- AgLi$_3$Sr$_4$Te$_4$F$_4$ (space group I-42m): PET-MAD-S 1.6 (machine-learned potential) transverse speed of sound in a polycrystal 2.242 km/s, elastic Debye temperature 263.8 K
- AgAuZr$_2$ (space group I4/mmm), In$_{\mathrm{Au}}$ defect, 1/8 substitution: PBEsol substitution energy 0.37 eV
- CrCdTlCl$_6$ (space group P312), (11-20) face, d$_{slab}$ = 9.7 Å: HSE06 largest spin moment on one atom 2.881 μB
- IrTaHf$_2$ (space group P4/mmm), (110) face, d$_{slab}$ = 9.2 Å: r²SCAN+rVV10 surface energy 2.31 J/m2
- In3NAsSb (space group Imm2): r²SCAN density of states within about 0.4 eV of the Fermi level 0.172 states/eV per atom
- CuNi$_3$ (space group P4/mmm), (110) face, d$_{slab}$ = 8.7 Å: vdW-DF-cx magnetic moment 0.45 μB/atom
- Zn$_3$MgS$_3$Se (space group P3m1), (11-20) face, d$_{slab}$ = 7.8 Å: HSE06 surface energy 0.44 J/m2
- ZnCuNiTi (space group F-43m), Pt$_{\mathrm{Cu}}$ defect, 1/8 substitution: MVS density of states within about 0.4 eV of the Fermi level 0.646 states/eV per atom
- Han purple (CuBaSi$_2$O$_6$) (space group I4/mmm), Cu$_{\mathrm{Si}}^{×}$ defect, 40-site supercell: r²SCAN net spin moment of the cell 2.95 μB, largest spin moment on one atom 0.682 μB
- Sn$_2$In$_2$RuMn (space group P42$_1$2): r²SCAN calculated band gap 0.00 eV
- GaBiO$_3$ (space group Pnma): LDA hole mass (harmonic mean over directions) 1.157 m_e
- Ni$_5$Co$_4$ (space group I4/mmm), (100) face, d$_{slab}$ = 3.7 Å: PBEsol density of states within about 0.2 eV of the Fermi level 1.407 states/eV per atom, spin polarisation near the Fermi level -74.81 %, largest spin moment on one atom 1.930 μB
- CaCu2Al (space group R3m): PBEsol (remark: without LO-TO splitting) highest zone-center phonon 299 cm-1
- ZnBaCO$_3$F$_2$ (space group P6$_3$/m): HSE06 calculated widest gap near the Fermi level 7.139 eV, calculated gap between filled and empty levels 7.139 eV
- Ta2Ni2GeSi (space group Pmc21), As substituting for Si, 1 in 4: optPBE-vdW (remark: doubtful: it includes the strain energy of another functional's geometry) substitution energy 0.70 eV
- MgTl₂SiTe₄ (space group I-42m), (100) surface plane, 12.5-Å-thick slab: LDA electron affinity 4.86 eV
- SrGeF (space group R-3m), (11-20) face, d$_{slab}$ = 4.1 Å: HSE06 calculated band gap 1.19 eV
- Al$_2$Ga$_3$Y (space group P-3m1), (10-10) face, d$_{slab}$ = 15.7 Å: MS0 work function 4.17 eV
- Sc4C3 (space group I-43d), As substituting for C, 1 in 12: MN12-SX (remark: doubtful) net spin moment of the cell 0.004 μB, largest spin moment on one atom 0.004 μB
- Zn$_2$ScGe (space group P4/mmm), Si$_{\mathrm{Ge}}$ defect, 1/8 substitution: LDA (remark: doubtful: it includes the strain energy of another functional's geometry) substitution energy 0.09 eV
- Bi$_2$Pb$_2$AsPO$_{10}$ (space group P1): HSE06 volume 16.2 Å³/atom
- CoNb$_2$, (101)-oriented slab, roughly 10 Å in thickness, outermost Co sites occupied by Ni: HSE06 calculated band gap 0.00 eV
- GaIn$_3$Pd$_{18}$Ta$_2$ (space group I4/mmm): r²SCAN formation energy -0.51 eV/atom
- Ti4IrCu (space group P4/mmm), (110) surface, 8.5 Å film: HSE03 work function 4.09 eV
- AlSe (space group P6$_3$mc), two-dimensional crystal, 2L: r²SCAN electron affinity 3.83 eV
- Pb$_3$Ca$_5$ (space group P6$_3$/mcm), (10-11) face, d$_{slab}$ = 5.2 Å: r²SCAN mean distance to the nearest neighbour 3.159 Å, distance between the film's outermost nuclei 4.458 Å, shortest distance between two atoms 3.102 Å
- Zn$_3$Mo (space group Pm-3m), (111) face, d$_{slab}$ = 4.4 Å: rev-vdW-DF2 work function 4.58 eV
- Ag$_2$ScY$_3$ (space group P4/mmm), (110) face, d$_{slab}$ = 5.0 Å: HSE03 density of states within about 0.2 eV of the Fermi level 0.983 states/eV per atom
- Zr$_2$B (space group R-3m): PBEsol density of states within about 0.4 eV of the Fermi level 0.680 states/eV per atom
- AlIn$_2$ScN$_4$ (space group P3m1), Zn$_{\mathrm{Al}}$ defect, 1/4 substitution: r²SCAN lattice constant a 3.464 Å, lattice constant c 10.86 Å, mean distance from the doped site to its 4 nearest neighbours 2.128 Å, change in volume per atom 0.629 %
- Sc2CuGe2 (space group C2/m): r²SCAN density of states within about 0.2 eV of the Fermi level 0.579 states/eV per atom
- La2ZnIn (space group P4/mmm): PBEsol volume 27.2 Å³/atom